First-principles data

| formula | symmetry | system | method | remark | result |
|---|---|---|---|---|---|
| TiVN2 | R-3m | - | r²SCAN | - | formation energy from the elements -1.62 eV/atom |
| Sr2MgH4F2 | I4/mmm, #139 | - | r²SCAN | or more | electron effective mass in the heaviest direction 50 m0 |
| Rh3AlBi2 | P-62m, #189 | spin-orbit: if heavy | the bands' velocities (r2SCAN, with PBEsol's spin-orbit correction) | - | unscreened free-carrier plasma energy (r2SCAN meta-GGA, any SOC correction included) 4.67 eV |
| InO | I4/mmm | - | r2SCANh | - | atomic volume 18.0 Å^3/atom |
| NdGeTaO6 | P312, #149 | - | r2SCANh | 4f moments left out | total magnetic moment per atom 0.00 μB per atom |
| NiWB2O7 | P1, #1 | - | r2SCAN+U | the magnetic order is undecided | maximum on-site magnetic moment 1.70 Bohr magnetons; saturation magnetic polarisation Js 0.23 T; min(E_non-FM) − EFM 0.0 meV per magnetic atom |
| HfZr2N4 | C2/m, #12 | - | HSE06 | - | total magnetic moment per atom 0.00 μB per atom |
| Li2Ag4Te3 | P-3m1, #164 | gap: HSE06 | r2SCAN+D4 with the gap of HSE06, with independent particles | - | thickness for OD 3 at 193 nm 50 nm; film n at 193 nm 1.37; Im(ñ) of the film at 193 nm 2.17 |
| Mg4SiN4 | Cmcm | - | r²SCAN | - | density 2.97 g/cm^3; formation energy with respect to competing phases 157 meV per atom; E_coh 4.37 eV/atom |
| LiCa2C12As | P-3m1, #164 | - | r²SCAN | - | B0 127 GPa |
| W2Si3As3SeS3 | R3 | (10-17) surface | r2SCAN+D4 | may be polar | specific surface energy 0.88 J/m^2 |
| MgTaN2 | R-3m, #166 | - | r2SCAN, from the optical spectrum | - | intraband plasma frequency 5.64 eV |
| Sn6SiO8 | F-43m, #216 | gap: G0W0, wavelength: 248, period: 100, width: 30, height: 150 | Meep, on r2SCAN with the gap of G0W0 from r2SCAN | - | ER of the wire-grid polarizer (WGP) at 248 nm 26.4 dB; wire grid polarizer transmission (248 nm) 45 % |
| Ba4Ca2LaAgHf8O24 | Pm, #6 | - | r²SCAN | - | formation energy from the elements -3.51 eV/atom |
| SiTe | P213 | - | r2SCAN+rVV10 | - | atomic volume 25.1 Å^3/atom |
| K2Al4SnTe8 | C2 | - | r²SCAN | - | atomic volume 33.2 Å^3/atom |